Simulation summary

fluorinated m-ZrO2 (-111) surface with 18.0 F per nm², etch step HCl(g) → Cl (on 1 Zr) + H (on 1 O), with the surface's Zr-F, Zr-F and Zr-F formed, and F-Zr, Zr-F and Zr-F parted (HCl splitting its H-Cl bond, starting over Zr and O), A_cell = 1.33 nm² | r²SCAN+rVV10 (remark: the surface is metastable, as it has a lower form; charges from the smooth valence density) | sum of the Bader charges of the atoms from the gas phase (products adsorbed) 0.11 e
H-covered AlN(000-1) surface, reaction InCH3(g) + H* → InH(CH3)* (insertion in a surface bond) at a surface N atom, 0.75 ML H (per top-layer atom), cell area 1.00 nm² | r²SCAN+rVV10 (remark: charges from the smooth valence density) | summed Bader charge of the atoms from the gas phase at the TS 0.54 e | summed Bader charge of the atoms from the gas phase in the adsorbed-product state 0.88 e